Calculated properties

r2SCAN predicts that MoPdSe$_{4}$ in P2$_{1}$/c (remark: doubtful: a missing or small moment may come from starting with too little spin, or none) has a cell volume per atom of 19.6 Å3/atom.

PBEsol gives Br$_{S}$ (next to 1 Hf, 1 Sn and 1 Zr) in ordered Hf$_{0.5}$Zr$_{0.5}$SnS$_{4}$ in C2/m (sublattice concentration 1/32) a theoretical largest gap near E$_{F}$ of 0.356 eV and a theoretical ε(lowest unoccupied) − ε(highest occupied) of 0.000 eV.

PBEsol gives the (11-20) surface of CaHfO3 in R-3 (5.5 Å film) an ionisation energy of 5.98 eV.

PBEsol predicts that a (001) film of Ir$_{2}$Ni (film thickness ~12 Å, {110}-oriented with respect to the parent cubic axes, Pd in place of the outermost Ir) has an average nearest-neighbour interatomic distance of 2.576 angstrom, a thickness t measured between outermost atomic centres of 10.35 angstrom and a d$_{NN}$ between a substituted site and the rest of the film of 2.571 angstrom.

optB88-vdW predicts that Cd$_{In}$ in MgTiPdIn in P4mm (sublattice concentration 1/8) (remark: doubtful: it includes the strain energy of another functional's geometry) has an energy of substitution of 0.03 eV.

vdW-DF3-opt1 gives La$_{Y}$ in double perovskite Ba$_{2}$YMoO$_{6}$ (sublattice concentration 1/4) a density of states within about 0.4 eV of the Fermi energy of 0.378 states/eV per atom.

PBEsol+D3(BJ) gives a sheet of phosphonium bromide (PH$_{4}$Br) in P4/nmm (1L) (remark: doubtful) an electron effective mass of 1.41 m₀.

PBEsol gives Hf$_{3}$Si in I4/mmm a density of states within about 0.2 eV of the Fermi energy of 0.768 states/eV per atom and an average v$_{F}$ of 3.525 10⁵ m/s.

TM gives a (10$\bar{1}$0) slab of D019 WIr$_{3}$ in P6$_{3}$/mmc (19.0-Å-thick slab) (remark: doubtful: it includes the strain energy of another functional's geometry) a surface energy γ of 3.65 J/m^2.

r2SCAN gives Fe3PtNi2 in Pmma (remark: doubtful: it includes the strain energy of another functional's geometry) a formation energy per atom of -0.17 eV per atom.

HSE06 predicts that a (10-10) film of TiTaAl (t ≈ 8 Å, outermost Al atoms replaced with Ga) has a density of states within about 0.2 eV of the Fermi energy of 0.587 states/eV per atom.

PBEsol predicts that a (001) slab of WRu$_{2}$ in I4$_{1}$/amd (5.9-Å-thick slab) has a density of states within about 0.2 eV of the Fermi energy of 1.164 states/eV per atom.